Calculated properties

Formula, Space group, System, Functional, Remark, Calculated band gap [eV]
B2AsP, P-4m2, -, GW (G₀W₀@PBE), -, 1.77
Pb2CdSn2S5, R-3m, -, DFT (r2SCAN), -, 0.45
Zr2N2O, I4/mmm, -, hybrid DFT (HSE06), doubtful: two programs disagree under PBEsol, 2.70
Cs3VO2S2, Imm2, "(100) surface, 16.3 Å film", HISS, -, 3.64
CaBi2O4, C2/m, -, hybrid DFT (HSE06), -, 2.99
USbSe, P4/nmm, -, PBEsol+SOC, -, 0.00
Pb3Sn2SeTe4, Imm2, -, HISS, -, 0.64
Hf2Mn3Ge, P6_3/mmc, "(10-10) slab, t_film = 12.8 Å", SOGGA, -, 0.00
Cs2ZnSi, Cmcm, "(010) slab, t_film = 15.5 Å", HSE12s, -, 0.00
Au2GaSn2, Cmc2_1, "(010) slab, t_film = 13.0 Å", hybrid DFT (HSE06), -, 0.00
NbWS3Se, Pm, -, HISS, -, 0.00
VRh2Pt, Ama2, "(100) surface, 8.6 Å film", hybrid DFT (HSE06), -, 0.00
Sc4Ni2ZnGa, R-3m, "(10-10) slab, t_film = 5.3 Å", hybrid DFT (HSE06), -, 0.00
LaRu2NiGa4, R-3m, "(10-10) slab, t_film = 4.8 Å", hybrid DFT (HSE06), -, 0.00
ScGa2F9, P-3m1, -, hybrid DFT (HSE06), -, 8.22
MgScCu2, -, "(10-10)-oriented film, slab thickness of about 11 Å, indexed in the ordered cell, Cu atoms nearest the surface replaced with Au", HISS+SOC, -, 0.00
Cs2MnCl6, Fm-3m, "(110) slab, t_film = 10.7 Å", hybrid DFT (HSE06), -, 2.16
CaPd2InGa, -, "(100)-oriented film, slab thickness of about 9 Å, indexed in the ordered cell, Ga atoms nearest the surface replaced with Si", hybrid DFT (HSE06), -, 0.00
CaNiAl, -, "(010)-oriented film, slab thickness of about 8 Å, indexed in the ordered cell, Ni atoms nearest the surface replaced with Pt", HSEsol, -, 0.00
Ni2CuAl2, R3m, -, hybrid DFT (HSE06), -, 0.00
MgSc4AgZn2, R-3m, "(11-20) slab, t_film = 7.2 Å", r²SCAN+SOC, -, 0.00
Hf6Re2WPt3, Cmmm, -, hybrid DFT (HSE06), -, 0.00
Ca6Sn2O, P-3m1, "(0001) surface, 11.3 Å film", DFT (PBEsol), -, 0.00
Ag2CuSbTe4, I-42m, "(100) slab, t_film = 6.2 Å", hybrid DFT (HSE06), -, 0.00